First-principles data

At the PBE+D3(BJ) level, an isolated sheet of CdSn$_5$O$_6$ [Pmm2] (2 ML) (remark: doubtful) shows an electron affinity of 3.3 eV. At the DFT (PBEsol) level, neutral antisite Sc on the La sublattice (Sc$_{\mathrm{La}}$) in LaScSb [I4/mmm] (30-atom simulation cell) shows a density of states within about 0.4 eV of the Fermi level of 1.363 states/eV per atom. According to DFT (PBE), a Cd$_2$HgS$_2$Te(11$\bar{2}$0) slab [P3m1] (8.6 Å thick film) (remark: doubtful: it includes the strain energy of another functional's geometry) has a surface energy of 0.2 J/m2. At the PET-OMat-S (machine-learned potential) level, ordered Mg$_2$CdPI$_{0.5}$Cl$_{2.5}$ [I4/mmm] shows a formation energy of -1.1 eV/atom.